[r²SCAN on HSE06 geometries] 4H-SiC (space group P63mc), F on C's site next to Ge on Si's site, 4H polytype, charge 0, spin 1/2, on the hexagonal site of Si and the quasi-cubic site of C, about C1 symmetry, nucleus: Si with 3 C at 1.83 to 1.85 Å and 1 Si at 2.65 Å, with the most spin (remark: the isotropic part lacks core polarization): isotropic ²⁹Si hyperfine coupling a = -148 MHz, axial ²⁹Si hyperfine coupling b (A∥ = a + 2b) = -52.7 MHz
[r²SCAN-D4//ωB97X-D3(BJ)] the gas-phase ligand exchange TaH3Cp2 + SiH2Cl2 → TaH2Cp2Cl + SiH3Cl (remark: not checked against measurements): reaction enthalpy at 298 K = 10.5 kJ/mol
[r2SCAN meta-GGA] self-trapped holes (a peroxide at charge +2) in amorphous Ga-Zn oxide (Ga:Zn = 2:1), E_F = E_CBM, with the perfect film as reference (remark: a learned potential made the glass; not checked against measurements, and a related check on crystals missed): standard deviation over sites at the top of the valence band of the formation energy (charge +2) = 0.32 eV
[LAK on r²SCAN geometries] amorphous 10:1:1 indium-gallium-zinc oxide, O atom (bonded to 3 In and 1 Zn at 2.02 to 2.33 Å), undefected host, quenched structure no. 5 (remark: such values missed their lab check; a learned potential made the glass): quadrupole coupling C_Q of ¹⁷O = 2.01 MHz
[r²SCAN+rVV10] adsorbate-free W(110), Ti atom (in Cl2Ti; bonded to 2 Cl, and to 4 W of the surface) of the adsorbed product of the step TiCl3* → TiCl2* + Cl* (earlier: TiCl4 dissociates at its bond to Cl), adsorbed at a surface density of 0.88 × 10¹⁴ per cm² (remark: the product may have lower forms): bond length Ti-Cl = 2.34 Å, shortest bond length Ti-W (to the surface) = 2.63 Å, longest bond length Ti-W (to the surface) = 2.96 Å, height above the adsorbate-free surface's top heavy atom = 2.1 Å
[r²SCAN with half a core hole] amorphous Ga2O3, O atom (neighbours Ga at 1.92 Å (which has 4 O), Ga at 2.00 Å (4 O), Ga at 2.01 Å (5 O), Ga at 2.34 Å (5 O); 2.07 Å from the defect) at an O vacancy (charge +2; the missing O was bonded to 3 Ga; nearest metals Ga at 1.7 Å, Ga at 2.1 Å, Ga at 2.8 Å, Ga at 3.1 Å and Ga at 3.6 Å) (remark: such values missed their lab check; a learned potential made the glass; includes a lasting rearrangement of the glass): shift of the onset of the O K-edge absorption (relative to the same atom without the defect) = -0.38 eV, shift of the centroid of the O K-edge absorption (relative to the same atom without the defect) = -0.58 eV
[r²SCAN+rVV10] adsorbate-free Ir(111), gain peak (mostly the Ir-H stretch of IrH bonded to 9 Ir) in the infrared difference spectrum (after less before, reacting groups only, field normal to the surface, 20 cm-1 line width) of the step H2O → OH* + H* (H2O dissociates at a bond to H), supercell cross-section 1.0 nm² (remark: not checked against measurements; the product may have lower forms): infrared intensity gained (per cell, as that of one line of the same height) = 4.5 km/mol
[DD-PBE0 on HSE06 geometries] sinoite (disilicon dinitride oxide), complex formed by N on the O site and an Al-on-Si substitution (NO–AlSi), charge 0, spin 1, about C1 symmetry, nucleus: O with 2 Si at 1.62 to 1.63 Å, 5.16 Å from the atom with the most spin: isotropic ¹⁷O hyperfine coupling a = -1.11 MHz, axial ¹⁷O hyperfine coupling b (A∥ = a + 2b) = -0.23 MHz, quadrupole coupling eQVzz/h of ¹⁷O = -5.32 MHz, net spin on the atom (in its Voronoi cell) = 0.002 electrons
[PBEsol + non-self-consistent spin-orbit coupling on rescaled r²SCAN geometries] W2N (space group I41/amd), free-standing 1.13 nm thick (101) film, 18 atomic layers, both faces W-terminated and cut 0.94 Å above the next N/W layer, 300 K, current along [010] (remark: not checked against measurements; functionals differ widely on its moments): ballistic conductance per width (Fermi level shifted by -0.2 eV) = 6.00 G₀/nm, ballistic conductance per width (Fermi level shifted by -0.1 eV) = 5.26 G₀/nm, ballistic conductance per width (Fermi level shifted by +0.1 eV) = 5.90 G₀/nm, ballistic conductance per width (Fermi level shifted by +0.2 eV) = 5.32 G₀/nm
[r²SCAN+rVV10] amorphous HfSiO4, reaction Si-O + NH3 → Si-NH2 + H-O of one molecule with one Si-O bond, at one 1.59 Å bond picked for a low transition state, with the attacked Si bonded to 4 O, and the leaving O to 1 Si and 1 Hf at an angle of 117° to the bond (remark: this method missed its lab check on reaction energies; a learned potential made the glass; other bonds change too; the search is unsure in glasses with a metal; the attacked bond doesn't fully break): free energy of reaction (each gas at 1 bar, 25 °C) = 0.25 eV, free energy of reaction (each gas at 1 bar, 400 °C) = 0.89 eV, free energy of reaction (each gas at 1 bar, 900 °C) = 1.71 eV
[PBEsol ΔSCF on r²SCAN geometries] monoclinic HfO2 (space group P21/c), S on O's site next to interstitial Cu, charge -1, on the O site with 3 Hf at 2.04 to 2.14 Å, atom: Hf with 6 O at 2.13 to 2.36 Å, 1 S at 2.38 Å and 1 Cu at 2.65 Å, 2.2 Å from the defect (remark: such values missed their lab check, which had only other elements; the frozen core may make Hf's shifts 10 to 20% too large): core-level Hf 4f binding-energy shift (relative to the perfect crystal) = -1.24 eV
[PBEsol ΔSCF on r²SCAN geometries] cubic yttrium oxide, complex formed by a Hf-on-Y substitution and an Al-on-Y substitution (HfY–AlY), charge -1, on the Y site with 6 O at 2.25 to 2.33 Å and the Y site with 6 O at 2.28 Å, atom: Hf with 6 O at 1.97 to 2.21 Å, part of the defect (remark: such values missed their lab check, which had only other elements; the frozen core may make Hf's shifts 10 to 20% too large): core-level Hf 4f binding-energy shift (relative to Hf on Y's site at charge +1) = -1.04 eV